Crystal	Case	Theory	Remark	Core-level Zn 2p3/2 binding energy (from the vacuum level of the adsorbate-free surface, calibrated to one measured line) [eV]
bare wurtzite ZnO(10-10)	surface Zn atom (bonded to 3 O, and to F of the adsorbate; 1.0 Å below the adsorbate-free surface's top heavy atom; Zn-O 1.86 to 1.96 Å, Zn-adsorbate F 2.01 Å; one of 3 alike) beside the adsorbed product of the step WF5* → WF4* + F* (earlier: WF6 dissociates at its bond to F), coverage 0.75 per nm²	HSE06 ΔSCF on r2SCAN+rVV10 geometries	its lab check passed, but had no case like this; its calibration, in a metal, may not carry over; the product may have lower forms	1026.35